First-principles data

Formula  Symmetry  Case  Method  Remark  Result
silicon-I  -  C_{Si}–Sb_{Si} pair, charge 0, C3v symmetry, local vibrational mode: the only one, 2-fold degenerate  r2SCAN meta-GGA  -  ¹²C→¹³C isotope shift of the harmonic frequency for the defect's C atom -21.3 cm-1
monoclinic HfO2  P21/c  Nb on Hf's site next to Si on Hf's site, charge +1, C1 symmetry, local vibrational mode: the highest of 2, mainly a stretch of O-Si  r2SCAN meta-GGA  its lab check passed, but had no case like this  Δω_harm (²⁸Si→³⁰Si at defect Si) -5.6 cm-1; harmonic wavenumber shift Δν for ¹⁸O-for-¹⁶O substitution at one oxygen atom 1.64 Å from the defect's silicon -38.5 cm-1